trigonal HfPtS₆Zr (space group No. 156); DFT-LDA (remark: doubtful: it includes the strain energy of another functional's geometry); E_f -1.30 eV atom⁻¹
tetragonal Au₂CaIn₂ (space group No. 139); optB86b-vdW (remark: doubtful: it includes the strain energy of another functional's geometry); E_f -0.47 eV atom⁻¹
ReSSe (space group F-43m); hybrid DFT (HSE06); E_f -0.57 eV atom⁻¹
trigonal Co₂Ge₂Zn (space group No. 164); PET-OMat-S (machine-learned potential); E_f -0.15 eV atom⁻¹